An As-for-Se substitution (site 2 of 5) in Cd4Hg2SSe5 [P3m1] (1 out of 15) was studied in PET-OMat-S (machine-learned potential), where its substitution energy equals 1.8 eV.
Within GFN1-xTB (tight binding), a P-for-Se substitution (site 2 of 4) in NbW3S4Se4 [P3m1] (doped with 8.33% phosphorus) is found to have a density of states within about 0.4 eV of the Fermi level of 0.353 states/eV per atom.
A (110)-oriented surface of MgO [Fm-3m] (d_slab = 9.0 Å) was studied in DFT-PBE, where its surface energy equals 2.1 J/m². Experiment gives MgO (Fm-3m) a mean surface energy of 1 J/m² (298 K, in vacuum or inert gas).
Within DFT-PBEsol, a Zn-for-Au substitution (next to 5 In and 3 Sb) in Au2In3Sb [R3m] (1 out of 8) is found to have a substitution energy of 0.7 eV.